First-principles data

[DFT-r2SCAN] amorphous InGaZnO4 of low density (5.53 g/cm³), O atom (bonded to 2 Ga and 1 Zn; 2.89 Å from the defect) at interstitial H (charge -1; as H on metal; nearest metals Ga at 1.5 Å, Ga at 2.5 Å, Ga at 2.6 Å, Zn at 3.2 Å and Ga at 3.4 Å) (remark: not checked against measurements; a learned potential made the glass; usually not the lowest form at this charge; includes a lasting rearrangement of the glass; without the cell's charged background, about 0.2 eV higher per unit of positive charge; with the core hole its sign may differ): initial-state O 1s core-level binding energy shift relative to the O average in the defect-free film = 0.13 eV, initial-state O 1s core-level shift (CLS) from the same atom's binding energy in the pristine structure = 0.03 eV
[DFT-r2SCAN] amorphous Ga-Zn mixed oxide with a molar Ga-to-Zn ratio of 1:2, O atom (bonded to 2 Ga and 1 Zn; 3.92 Å from the defect) at interstitial H (charge +1; as a hydroxyl; nearest metals Ga at 2.4 Å, Zn at 2.5 Å, Zn at 2.5 Å, Zn at 2.6 Å and Zn at 2.8 Å) (remark: not checked against measurements; a learned potential made the glass; includes a lasting rearrangement of the glass; without the cell's charged background, about 0.2 eV higher per unit of positive charge; with the core hole its sign may differ): initial-state O 1s core-level binding energy shift relative to the O average in the defect-free film = -0.07 eV, initial-state O 1s core-level shift (CLS) from the same atom's binding energy in the pristine structure = 0.10 eV
[DFT-r2SCAN] amorphous In-Ga-Zn oxide (In:Ga:Zn = 1:1:2), O atom (of a hydroxyl; neighbours Zn at 2.06 Å (which has 5 O), Zn at 2.12 Å (5 O), In at 2.20 Å (5 O); H at 0.995 Å; 1.0 Å from the defect) at interstitial H (charge -1; as a hydroxyl; nearest metals In at 2.5 Å, In at 2.6 Å, Zn at 2.6 Å, Zn at 2.8 Å and In at 2.9 Å) (remark: not checked against measurements; a learned potential made the glass; metals trap two of the electrons, and in HSE06 such forms are almost never as stable as charge +1; without the cell's charged background, about 0.2 eV higher per unit of positive charge; with the core hole its sign may differ): initial-state O 1s core-level binding energy shift relative to the O average in the defect-free film = -0.05 eV, initial-state O 1s core-level shift (CLS) from the same atom's binding energy in the pristine structure = 0.60 eV
[DFT-r2SCAN] amorphous 1:4:1 indium-gallium-zinc oxide, O atom (bonded to 1 In and 2 Ga; 3.11 Å from the defect) at interstitial H (charge -1; as a hydroxyl; nearest metals Ga at 2.4 Å, Ga at 2.4 Å, Ga at 2.4 Å, Ga at 2.5 Å and Ga at 2.8 Å) (remark: not checked against measurements; a learned potential made the glass; it may ionize in a larger cell; metals trap two of the electrons, and in HSE06 such forms are almost never as stable as charge +1; without the cell's charged background, about 0.2 eV higher per unit of positive charge; with the core hole its sign may differ): initial-state O 1s core-level binding energy shift relative to the O average in the defect-free film = -0.32 eV, initial-state O 1s core-level shift (CLS) from the same atom's binding energy in the pristine structure = -0.15 eV
[DFT-r2SCAN] amorphous In-Zn oxide (In:Zn = 1:3), O atom (bonded to 2 In and 1 Zn; 3.09 Å from the defect) at an O vacancy holding one H (charge -1; as H on metal; the missing O was bonded to 4 Zn; nearest metals Zn at 1.3 Å, Zn at 1.7 Å, Zn at 1.7 Å, Zn at 2.8 Å and In at 3.3 Å) (remark: not checked against measurements; a learned potential made the glass; it may ionize in a larger cell; metals trap two of the electrons, and in HSE06 such forms are almost never as stable as charge +1; includes a lasting rearrangement of the glass; without the cell's charged background, about 0.2 eV higher per unit of positive charge; with the core hole its sign may differ): initial-state O 1s core-level binding energy shift relative to the O average in the defect-free film = -0.19 eV, initial-state O 1s core-level shift (CLS) from the same atom's binding energy in the pristine structure = 0.11 eV
[DFT-r2SCAN] amorphous 1:2:1 indium-gallium-zinc oxide, O atom (bonded to 1 In and 2 Ga; 3.00 Å from the defect) at interstitial H (charge +1; as a hydroxyl; nearest metals Ga at 2.3 Å, Zn at 2.4 Å, Ga at 2.5 Å, Zn at 2.7 Å and Ga at 2.9 Å) (remark: not checked against measurements; a learned potential made the glass; without the cell's charged background, about 0.2 eV higher per unit of positive charge; with the core hole its sign may differ): initial-state O 1s core-level binding energy shift relative to the O average in the defect-free film = 0.34 eV, initial-state O 1s core-level shift (CLS) from the same atom's binding energy in the pristine structure = -0.05 eV
[DFT-r2SCAN] amorphous In-Ga oxide (In:Ga = 1:2), O atom (bonded to 1 In and 2 Ga; 2.81 Å from the defect) at an O vacancy holding two H (charge 0; as two H on metals; the missing O was bonded to 4 Ga; nearest metals Ga at 1.6 Å, Ga at 2.1 Å, Ga at 2.3 Å, Ga at 2.3 Å and Ga at 3.2 Å) (remark: not checked against measurements; a learned potential made the glass; with the core hole its sign may differ): initial-state O 1s core-level binding energy shift relative to the O average in the defect-free film = -0.23 eV, initial-state O 1s core-level shift (CLS) from the same atom's binding energy in the pristine structure = -0.03 eV
[DFT-r2SCAN] amorphous 3:1:2 indium-gallium-zinc oxide, interstitial H (charge -1; with two electrons trapped on metals) (remark: not checked against measurements; a learned potential made the glass; without the cell's charged background, about 0.2 eV higher per unit of positive charge; with the core hole its sign may differ; most sites may ionize in a larger cell; some sites aren't minima in HSE06; some sites include a lasting rearrangement of the glass; most sites are probably less stable than at charge +1): average over 20 defect sites of the mean initial-state O 1s core-level binding-energy shift of non-hydroxyl O atoms within 4 Å of the defect, relative to the same atoms without the defect = -0.02 eV, minimum over 20 defect sites of the mean initial-state O 1s core-level binding-energy shift of non-hydroxyl O atoms within 4 Å of the defect, relative to the same atoms without the defect = -0.35 eV, initial-state O 1s BE shift (avg. over non-OH O within 4 Å of the defect vs. same atoms without it, max. of 20 sites) = 0.27 eV
[DFT-r2SCAN] amorphous In-Zn mixed oxide with a molar In-to-Zn ratio of 1:2, O atom (bonded to 2 In and 2 Zn; 2.85 Å from the defect) at an O vacancy holding one H (charge -1; as H on metal; the missing O was bonded to 1 In and 2 Zn; nearest metals Zn at 1.8 Å, Zn at 2.0 Å, In at 2.2 Å, In at 3.2 Å and Zn at 3.3 Å) (remark: not checked against measurements; a learned potential made the glass; it may ionize in a larger cell; metals trap two of the electrons, and in HSE06 such forms are almost never as stable as charge +1; without the cell's charged background, about 0.2 eV higher per unit of positive charge; with the core hole its sign may differ): initial-state O 1s core-level binding energy shift relative to the O average in the defect-free film = -0.19 eV, initial-state O 1s core-level shift (CLS) from the same atom's binding energy in the pristine structure = -0.28 eV
[DFT-r2SCAN] amorphous In-Ga-Zn oxide (In:Ga:Zn = 4:2:3), O atom (bonded to 2 In, 1 Ga and 1 Zn; 3.72 Å from the defect) at an O vacancy holding two H (charge 0; as two H on metals; the missing O was bonded to 4 In; nearest metals In at 2.1 Å, In at 2.2 Å, In at 2.6 Å, In at 2.6 Å and In at 3.3 Å) (remark: not checked against measurements; a learned potential made the glass; with the core hole its sign may differ): initial-state O 1s core-level binding energy shift relative to the O average in the defect-free film = -0.57 eV, initial-state O 1s core-level shift (CLS) from the same atom's binding energy in the pristine structure = -0.28 eV